Computed values

| Crystal | Case | Theory | Remark | Result |
|---|---|---|---|---|
| amorphous SiO2 with 4.1 OH/nm² | MoO2Cl2 adsorbed on a full inhibitor layer of trimethoxy(phenyl)silane (bound by SiPh(OMe)3 + H* → SiC8H11O2* + CH4O; 2.1 per nm²), less one molecule per cell,, 1.45 nm² cell, gas at 10 Pa | transition-state theory on HSE06-D3(BJ)//r²SCAN+rVV10 | not checked against measurements; one patch of a glass that a learned potential made; the reference layer relaxed to a lower form; the slab has a lower form; with estimated vibrations | log10(θ) at adsorption-desorption equilibrium for the intact molecule, 400 °C, reactions ignored -5.4 |
| amorphous TiO2 with 4.1 OH/nm² | ethanol adsorbed, 1.46 nm² cell, gas at 10 Pa | transition-state theory on HSE06-D3(BJ)//r²SCAN+rVV10 | not checked against measurements; one patch of a glass that a learned potential made | log10(θ) at adsorption-desorption equilibrium for the intact molecule, 250 °C, reactions ignored -2.8 |
| clean (0001) surface of ruthenium | tetrakis(dimethylamido)hafnium adsorbed on a full inhibitor layer of trimethoxy(propyl)silane (bound by Si(nPr)(OMe)3 → SiC6H15O3* + ½ H2; 1.9 per nm²), less one molecule per cell,, 1.57 nm² cell, gas at 10 Pa | transition-state theory on optB88-vdW//r²SCAN+rVV10 | not checked against measurements; with estimated vibrations | log10(θ) at adsorption-desorption equilibrium for the intact molecule, 250 °C, reactions ignored -3.1 |
| amorphous HfO2 (6.7 OH/nm²) after the reaction Ru(dmbd)(CO)3 → Ru(dmbd)(CO)2* + CO | H2 adsorbed, 1.19 nm² cell, gas at 10 Pa | transition-state theory on optB88-vdW//r²SCAN+rVV10 | not checked against measurements; one patch of a glass that a learned potential made; the precursor's own reaction is doubtful | log10(θ) at adsorption-desorption equilibrium for the intact molecule, 250 °C, reactions ignored -7.7 |
| amorphous Si3N4 with 4.3 NH2 and 4.3 NH per nm² | H2 adsorbed on a full inhibitor layer of HCOOH (bound by HCOOH + NH2* → CHO2* + NH3; 4.3 per nm²), 1.16 nm² cell, gas at 10 Pa | transition-state theory on r²SCAN+rVV10 | this method missed its lab check on layers' densities and losses; one patch of a glass that a learned potential made; the slab has a lower form | log10(θ) at adsorption-desorption equilibrium for the intact molecule, 250 °C, reactions ignored -7.8 |
| clean (110) surface of molybdenum | MoO2Cl2 adsorbed on a full inhibitor layer of methanesulfonic acid (bound by MeSO3H → CH3SO3* + ½ H2; 5.9 per nm²), 1.54 nm² cell, gas at 10 Pa | transition-state theory on optB88-vdW//r²SCAN+rVV10 | not checked against measurements; with estimated vibrations | log10(θ) at adsorption-desorption equilibrium for the intact molecule, 400 °C, reactions ignored -7.7 |
| bare TiN(100) | bis(cyclopentadienyl)ruthenium adsorbed, 1.16 nm² cell, gas at 10 Pa | transition-state theory on r²SCAN+rVV10 | not checked against measurements | log10(θ) at adsorption-desorption equilibrium for the intact molecule, 250 °C, reactions ignored -5.4 |
| amorphous Al2O3 with 7.2 OH/nm² | tricarbonyl(trimethylenemethane)ruthenium adsorbed on a full inhibitor layer of acetic acid (bound by AcOH + OH* → C2H3O2* + H2O; 5.4 per nm²), 1.11 nm² cell, gas at 10 Pa | transition-state theory on rev-vdW-DF2//r²SCAN+rVV10 | not checked against measurements; one patch of a glass that a learned potential made; the reference layer relaxed to a lower form; the slab has a lower form; with estimated vibrations | log10(θ) at adsorption-desorption equilibrium for the intact molecule, 250 °C, reactions ignored -10.3 |